GdPd5 (Cmmm, no. 65) by DFT-r2SCAN => formation enthalpy -0.56 eV atom⁻¹
VB (R-3m, no. 166) by DFT-r2SCAN => formation enthalpy -0.61 eV atom⁻¹ [lab value: VB (Cmcm): formation enthalpy -138.49 kJ/mol (298 K)]
MgCdGe2P4 (I-4, no. 82) by r²SCAN+rVV10 => formation enthalpy -0.27 eV atom⁻¹
In5Se (C2/m, no. 12) by DFT-r2SCAN => formation enthalpy -0.17 eV atom⁻¹
Ca2Bi2O5 (P21/m, no. 11) by DFT-HSE06 => formation enthalpy -1.96 eV atom⁻¹
Y4AgS2 (Cmcm) by DFT-r2SCAN => formation enthalpy -1.41 eV atom⁻¹
Hf14ZrNbO32 (P1, no. 1) by DFT-r2SCAN => formation enthalpy -3.73 eV atom⁻¹
zinc-blende InP (F-43m) by DFT-r2SCAN => formation enthalpy -0.38 eV atom⁻¹ [lab value: formation enthalpy -88.7 kJ/mol, or -0.46 eV/atom (298 K)]